Computed values

- L12 Ga3Sc, -2.25% (111) biaxial strain, out-of-plane dimension fixed: PBEsol mean distance to the nearest neighbour 2.800 Å, shortest distance from Sc to its first shell of neighbours 2.800 Å, longest distance from Sc to its first shell of neighbours 2.844 Å